Simulation summary

Crystal; Symmetry; System; Theory; Result
arsenopyrite-type iridium dinitride; -; -1.2% biaxial strain parallel to (010); PBEsol; "strain-induced change in total energy 7.935 meV per atom; direction-averaged in-plane stress σip (positive for tension) -12.03 GPa"
Pb2Fe2OS2F2; I4/mmm; -3% biaxial strain parallel to (001); r²SCAN; "maximum local spin moment 3.358 μ_B; strain-induced change in total energy 17.59 meV per atom; direction-averaged in-plane stress σip (positive for tension) -5.907 GPa"